brannerite-type copper(II) metavanadate in C2/m, monoclinic by r2SCAN+U, with HSE06's ε∞ => ε_s 14.7
Rh₃Ca₂Si in R-3m, rhombohedral by r2SCAN => width of the spectral range with hyperbolic behavior 0.00 eV, chroma in the L*a*b* color space 4, CIE 1976 lightness (L*) 82, a* -2, b* component in CIE L*a*b* color space 3, minimum plasma energy over polarizations 3.79 eV